First-principles data

Crystal	Space group	Case	Functional	Remark	Result
SnZnO2	P-1	(001) surface, 13.3 Å film	HISS	-	calculated smallest direct gap 2.803 eV
Na2Li2PbSb2	R-3m	-	HSE06 hybrid DFT	-	calculated smallest direct gap 1.319 eV; hole mass (harmonic mean over directions) 0.422 m_e
SrSnS2(100) slab	P2_1/m	8.4 Å film	GGA-PBEsol	-	calculated smallest direct gap 1.408 eV
RbBaBr3	Pmmn	-	GGA-PBEsol	-	calculated smallest direct gap 4.125 eV
In2GaAsSb2	I-4m2	-	HISS+SOC	-	calculated smallest direct gap 0.217 eV
RbInPo(001) slab	Cmcm	13.8 Å film	HSE06 hybrid DFT	-	calculated smallest direct gap 0.896 eV
NaAg2TlSe2	P-3m1	(11-20) surface, 8.9 Å film	HISS+SOC	-	calculated smallest direct gap 1.679 eV
RhTaO4	P2/c	(001) surface, 10.2 Å film	BEEF-vdW	-	calculated smallest direct gap 0.657 eV
TiGeO4(110) slab	C2/m	7.0 Å film	HISS	-	calculated smallest direct gap 5.489 eV
KH2N(100) slab	P2_12_12	9.2 Å film	TASK	doubtful: the result may have an error that comes from the set-up or the analysis	calculated smallest direct gap 3.224 eV
ordered CdSn0.5Ge0.5As2(100) slab	I-42m	5.9 Å film	HSE06 hybrid DFT	-	calculated smallest direct gap 0.898 eV
MgCdZn3Te5	-	(010) film, about 9 Å thick (on the ordered crystal's own axes), with O for the outermost Te	HSE06 hybrid DFT	-	calculated smallest direct gap 2.008 eV
LaNb2O6(110) slab	C2/m	7.3 Å film	HSE06 hybrid DFT	-	calculated smallest direct gap 1.922 eV
ordered AlP0.4As0.6(100) slab	C2	13.3 Å film	HSE06 hybrid DFT	-	calculated smallest direct gap 1.108 eV
ordered InP0.5As0.5(100) slab	Pca2_1	10.9 Å film	HISS	-	calculated smallest direct gap 1.317 eV
ordered CaSe0.8Te0.2(001) slab	I4/m	9.0 Å film	HSE12+SOC	-	calculated smallest direct gap 3.220 eV